Crystal; Space group; System; Functional; Result
TlBa6Ru4NbO18; P-3m1; -; r²SCAN+rVV10; mean atomic volume 14.9 Å3/atom
TiRhSi; Pnma; dilute Cu impurity; r2SCAN; "solution energy of Cu -0.12 eV; ΔH_sol(Cu) at saturation 0.00 eV; Cu impurity relaxation volume Ω_rel -2.0 Å^3; excess of the dissolution enthalpy at saturation over its element-referenced value 0.12 eV"
Lu2SeS2; C2/c; -; r²SCAN+rVV10; incompressibility 79 GPa
Na5Li(C2O4)3; P-1; -; HSE06; calculated smallest direct band-gap energy E_g,dir 4.98 eV